According to ωB97M-V//r²SCAN+rVV10, the reaction Ga* + 3 F* + H2(g) → Ga vacancy + GaHF2(g) + HF(g) at a top Ga atom (originally bonded to 3 F and 2 O) on fluorinated β-Ga2O3(010) with 11.6×10¹⁴ F/cm² (surface area of 1.37 nm² per cell) (remark: r2SCAN+rVV10 missed its lab check on which materials etch; the surface is metastable, as it has a lower form) has an overall reaction energy per atom removed of 5.12 eV.
According to HSE06 on r²SCAN geometries, an O atom (bonded to 2 Ga and 1 Zn; 2.90 Å from the defect) at an O vacancy (charge 0; the missing O was bonded to 3 Ga; nearest metals Ga at 1.4 Å, Ga at 1.6 Å, Ga at 2.3 Å, Zn at 3.2 Å and Ga at 3.3 Å) in a-GaZnO (Ga:Zn = 2:1) (remark: such values missed their lab check; a learned potential made the glass) has a quadrupole coupling C_Q of ¹⁷O of 5.98 MHz.
At the ωB97M-V/C-PCM//B3LYP-D4 level, the aqueous cleavage of the Si-N bond of Si(NH2)2F-NHSiH3 (a cluster model of silicon nitride) by water (no further explicit waters, etchant at 1 mol/L, associative path) (remark: this method missed its lab check; the change with temperature is unreliable; probably overstates the barrier, as another protonated group would leave first; ωB97M-V's Si-N barriers are far below those from measured etch rates) shows a log10 of the Eyring rate per bond in s⁻¹ (80 °C, in pure water) of -5.4 and a log10 of the Eyring rate per bond in s⁻¹ (160 °C, in pure water) of -2.0.
According to PBEsol (partly with r²SCAN force constants) + T-matrix and Boltzmann transport, Mo on B's site in zinc-blende BP in F-43m (charge +1, 2 unpaired electrons, no free-carrier scattering) (remark: the same calculation in r2SCAN missed its lab check on dopants that give free carriers; leaves out scattering by the defect's spin or reorientation; from a small supercell, whose images affect the defect strongly) has a threshold defect concentration (lowering the lattice thermal conductivity at 300 K by 10%) of 1.3e+18 cm⁻³ and a threshold defect concentration (lowering the lattice thermal conductivity at 300 K by 50%) of 2.2e+19 cm⁻³.
According to RPBE//rev-vdW-DF2, the reaction RhO(Cp)* → Rh(Cp)* + O* on Rh(111) has an activation barrier from the adsorbed reactant of 0.10 eV.
According to r2SCAN meta-GGA, a Zn atom (bonded to 5 O; 3.73 Å from the defect) at interstitial H (charge -1; as H on metal; nearest metals Zn at 1.5 Å, In at 2.2 Å, Zn at 2.5 Å, In at 2.6 Å and Zn at 2.8 Å) in amorphous In-Zn oxide (In:Zn = 1:2) (remark: not checked against measurements; a learned potential made the glass; usually not the lowest form at this charge; includes a lasting rearrangement of the glass; without the cell's charged background, about 0.2 eV higher per unit of positive charge; with the core hole its sign may differ) has an initial-state Zn 1s binding-energy shift (relative to its element's mean in the defect-free film) of 0.07 eV and an initial-state Zn 1s binding-energy shift (relative to the same atom without the defect) of 0.03 eV.
At the rev-vdW-DF2 level, MoH(CO)2 adsorbed on the Mo(110) surface shows a net Bader charge on the adsorbate of -1.94 e, a work function change on adsorption (one adsorbate per 1.12 nm²) of -0.02 eV and a highest harmonic wavenumber of the adsorbate of 1255 cm-1.
According to ωB97X-D3(BJ), gaseous InMe3(PH3) (name: trimethyl(phosphine)indium) has a Hirshfeld charge on the In atom of 0.46 e, a Hirshfeld charge on each methyl ligand of -0.23 e and a Hirshfeld charge on the phosphine ligand of 0.22 e.
According to rev-vdW-DF2//r²SCAN+rVV10, the reaction C2H5O* + H2O → EtOH + OH* at a full inhibitor layer of ethanol (bound by EtOH → C2H5O* + ½ H2; 5.7 per nm²) on Ru (0001), bare (A = 1.57 nm² per cell) (remark: r2SCAN+rVV10 missed its lab check on layers' densities and losses; a barrierless path may exist) has a transition-state energy (relative to the separated reactants) of -0.27 eV.
At the spin-polarized r²SCAN+rVV10 on geometries relaxed without spin level, a w-Al0.67Sc0.33N(0001) capacitor (Pt(111) electrodes, shorted, V = 0) (8 cation planes thick, ordered alloy with zigzag chains of the rarer cation, fcc Pt strained to fit the film, abrupt single-domain model, with Al in place of all the outermost cations at its top interface, at the bottom electrode) (remark: the same calculation in r2SCAN+rVV10 missed its lab check; includes any change in the interface's bonding) shows a change in the electron barrier on polarization switching (pointing away from the electrode minus toward it) of -0.44 eV.
According to harmonic transition-state theory on optB88-vdW//rev-vdW-DF2, the reaction H2* + I* → HI* + H* on Si-terminated TiSi(210) (axes b < c < a) (remark: the same calculation in rev-vdW-DF2 missed its lab check on barriers) has a log10 of the forward rate constant in s⁻¹ (200 °C, per site at unit coverages) of -1.4, a log10 of the forward rate constant in s⁻¹ (300 °C, per site at unit coverages) of 1.1, a log10 of the forward rate constant in s⁻¹ (400 °C, per site at unit coverages) of 2.8 and a log10 of the backward rate constant in s⁻¹ (300 °C, per site at unit coverages) of 10.1.
At the optB88-vdW//rev-vdW-DF2 level, Ir(MeCp)(cod) adsorbed on Ir(111) precovered with 0.6 (MeCp) per nm² (1.61 nm² cell, cod: 1,5-cyclooctadiene) (remark: the same calculation in rev-vdW-DF2 missed its lab check on clean surfaces) shows an adsorption energy (negative if bound) of -1.36 eV.
According to ωB97X-D3(BJ), the gas-phase ligand exchange Ru(acac)2(CO)2 + SiH2Cl2 → Ru(acac)Cl(CO)2 + SiH2ClOC(CH3)(CHC(CH3)(O)) (acac: acetylacetonate) has a Ru-O distance (reacting bond in the first reactant) of 2.05 Å, a Ru-O Mayer bond order (reacting bond in the first reactant) of 0.96, a Hirshfeld charge on the Ru in the first reactant of 0.45 e, a Si-Cl distance (reacting bond in the second reactant) of 2.04 Å, a Si-Cl Mayer bond order (reacting bond in the second reactant) of 1.18 and a Hirshfeld charge on the Si in the second reactant of 0.35 e.
At the rev-vdW-DF2 level, an α-In2Se3 bilayer whose upper layer (4-fold side down) shifts laterally from BcCaB to CaAbC over an AcBbA lower layer (4-fold side up) (P⊥ = 0.5 GPa, sites bottom → top, anions uppercase) (remark: the same calculation in r2SCAN+rVV10 missed its lab check; a layer's own planes slip at some shifts, so it may keep its form only by symmetry; sensitive to the choice of valence shells) shows a width of a shear domain wall (Frenkel-Kontorova model) of 3.05 nm.
According to rev-vdW-DF2//r²SCAN+rVV10, the reaction [CHO2]* + MoCl5 → Cl* + [CHO2]MoCl4* at a full inhibitor layer of HCOOH (bound by HCOOH + OH* → CHO2* + H2O; 4.5 per nm²) on amorphous Al2O3 with 7.2 OH per nm² (1.11 nm² cell) (remark: not checked against measurements; an unconfirmed saddle; one patch of a glass that a learned potential made; the slab has a lower form) has a transition-state energy (relative to the separated reactants) of 0.05 eV and an activation barrier (from the adsorbed state) of 1.25 eV.
At the r²SCAN+rVV10 level, the reaction MoO2Cl2 → MoO2Cl* + Cl* at a full inhibitor layer of bis(dimethylamino)dimethylsilane (bound by SiMe2(NMe2)2 → SiC4H12N* + C2H6N*; 1.1 per nm²) on TiN (100), bare (A = 1.78 nm² per cell) (remark: not checked against measurements; from a constrained structure, not a true saddle) shows a transition-state energy (relative to the separated reactants) of -3.71 eV, an activation barrier (from the adsorbed state) of 0.38 eV and a shift of the transition-state energy by the inhibitor (inhibited less uninhibited surface, each at its best site) of 0.25 eV.